compound; space group; system; method; remark; result
Al3 Ti1; I4/mmm, tetragonal; I_i diffusion, at the energy minimum I displaces one Al atom and sits on its lattice site; r²SCAN+rVV10 on rescaled r²SCAN geometries; "not checked against measurements; the lowest interstitial has a host atom off its site, which may take a high barrier to reach; a lower, broken-up form of the interstitial isn't counted; the small cell strains the saddle, raising its energy; a lower path may have been missed; reaching this path from the most stable site may cost more"; "3D migration energy barrier E_m without zero-point correction 2.41 eV; energy barrier to diffusion in 3D with zero-point vibrational energy from r2SCAN 2.40 eV"
4H-SiC; -; pair made of silicon-site magnesium and silicon-site magnesium, 4H polytype, charge 0, spin 2, on the hexagonal site of Si and the quasi-cubic site of Si, about C1 symmetry, nucleus: Si with 4 C at 1.84 to 1.88 Å, 3.89 Å from the atom with the most spin; HSE06 hybrid DFT; "a state with opposed spins is lower; the ground state is unsure; the isotropic part lacks core polarization"; "smallest-magnitude principal value of the ²⁹Si hyperfine tensor 13.1 MHz; ²⁹Si principal hyperfine coupling constant (intermediate in magnitude) 13.4 MHz; ²⁹Si HF tensor principal value A_ii (largest in magnitude) 14.0 MHz"